DFT results

La2PF2 (space group P-3m1) by r²SCAN -> density 5.51 g/cm³, energy above competing phases 14 meV/atom, cohesive energy 5.73 eV/atom, states at Fermi level 0.45 per eV per atom
Cu2TiSi4O12 (space group C2/m) by r2SCAN+U+rVV10 -> density 3.53 g/cm³, energy above competing phases 58 meV/atom
Pd2Te3S (space group P21) by r2SCAN+rVV10 -> density 6.95 g/cm³, energy above competing phases 72 meV/atom, cohesive energy 3.52 eV/atom
TiW2Co9 (space group R-3m) by r²SCAN -> density 11.56 g/cm³, energy above competing phases 91 meV/atom, cohesive energy 5.24 eV/atom, states at Fermi level 0.41 per eV per atom
(As2H4)(H2S)6(As4S4)4 (space group P-1) by r2SCAN+rVV10 -> density 2.87 g/cm³, energy above competing phases 31 meV/atom, cohesive energy 2.99 eV/atom
copper indium diselenide (CuInSe2) (space group Pbam) by r2SCAN+rVV10 -> density 5.78 g/cm³, cohesive energy 3.45 eV/atom [measured: CuInSe2 (I-42d): cohesive energy = 3.239 eV per atom (mass spectrometry); CuInSe2 (tetragonal, I-42d): density = 5.78 g/cm³]
Hf10Ta2Be4CdSi8Te4 (space group C2/m) by r2SCAN+rVV10 -> density 9.54 g/cm³, energy above competing phases 70 meV/atom, cohesive energy 5.85 eV/atom, states at Fermi level 0.26 per eV per atom
Cu2CdSnTe4 (space group I-42m) by r2SCAN+rVV10 -> density 6.06 g/cm³, energy above competing phases 13 meV/atom, cohesive energy 3.11 eV/atom [measured: density = 6.127 g/cm³ (stannite, 300 K, X-ray)]